Calculated properties

Task: estimate the RPBE result for the Ni vacancy on Al/Ni-terminated CsCl-type NiAl(110) (ideal cut) (remark: the same calculation in r2SCAN missed its lab check on pure metals' adatoms).
Answer: migration energy barrier in the [001] direction 1.84 eV, E_f + E_m, diffusion ∥ [001], stoichiometric, 300 °C 2.56 eV, migration energy barrier transverse to [001] 1.61 eV and effective diffusion barrier across [001], formation energy plus migration barrier, stoichiometric crystal at 300 °C 2.32 eV

Task: estimate the r²SCAN + spin-orbit coupling + a Boltzmann size-effect model result for YIr2Si2 (I4/mmm, tetragonal) (Fuchs–Sondheimer p = 0, no grain-boundary scattering, averaged over orientations) (remark: not checked against measurements; its bulk resistivity comes from a calculation that missed its lab check).
Answer: thin-film resistivity at 295 K and 5 nm thickness 40.5 μΩ·cm, thin-film resistivity at 295 K and 10 nm thickness 31.2 μΩ·cm, thin-film resistivity at 295 K and 20 nm thickness 26.1 μΩ·cm and thin-film resistivity at 295 K and 50 nm thickness 23.1 μΩ·cm

Task: estimate the HSE06 on r²SCAN+rVV10 geometries result for an M-phase (P21/c) Hf0.5Zr0.5O2 (-101) film with 8 layers of metal ions and vacuum on both sides (Hf and Zr planes interleaved one by one, +3% applied biaxial strain, both faces bare) (remark: not checked against measurements; the k-mesh can miss a band edge).
Answer: ionisation energy I (mean of top and bottom faces) 7.21 eV, electron affinity χ (two-surface average) 1.60 eV and computed E_g (counting any surface states) 5.61 eV

Task: estimate the DFT-r2SCAN result for an interstitial O2 molecule in amorphous In-Ga-Zn oxide (In:Ga:Zn = 2:1:3) (charge 0, as a triplet O2 molecule, with O bonded to Zn at 2.29 Å, and O bonded to In at 2.55 Å) (remark: a learned potential made the glass).
Answer: bond length d(O-O) 1.223 Å, wavenumber of the highest harmonic normal mode of the defect in a frozen host 1426 cm^-1 and mean q_Bader of that O -0.15 e

Q: What does DFT-HSE06 give for the Mg_Hf–H_i center in baddeleyite-type HfO2 (charge 0, spin 1/2, about C1 symmetry, nucleus: O with 1 Mg at 2.13 Å and 3 Hf at 2.14 to 2.22 Å, 2.6 Å from the atom with the most spin) (remark: this charge is never the stable one)?
A: The ¹⁷O Fermi contact term is -4.79 MHz, the anisotropic part b of the ¹⁷O hyperfine interaction (A∥ = a_iso + 2b) is -5.00 MHz, the ¹⁷O NQCC is 0.79 MHz, the electric field gradient asymmetry parameter is 0.78, the Voronoi atomic spin population ρ is 0.027 electrons and the s-projected spin magnetization within the atom's PAW sphere is 0.001 electrons.

Task: estimate the DFT-r2SCAN result for interstitial F in amorphous Ga2O3 (at a site where it rests at charge -1 as a fluoride ion, with F bonded to Ga at 1.92 Å, Ga at 1.92 Å, Fermi level at the conduction band minimum, against ½F2) (remark: a learned potential made the glass; not checked against measurements; one site in one model).
Answer: formation energy in charge state -1 -3.60 eV

Q: What does B2GP-PLYP-D3(BJ)//ωB97X-D3(BJ) give for the gas-phase dissociation SiH(NHMe) → Si(NHMe) + H (remark: not checked against measurements)?
A: The BDE(0 K) is 3.13 eV.

Task: estimate the r²SCAN+rVV10//rev-vdW-DF2 result for Ir(C2H5)(CO)3 adsorbed on the Ir(111) surface (remark: the same calculation in rev-vdW-DF2 missed its lab check; a ligand is bound by another atom than usual; some starts fell apart, so it may be short-lived).
Answer: formation energy referenced to solid Ir and gas-phase CH4, H2O and H2 4.90 eV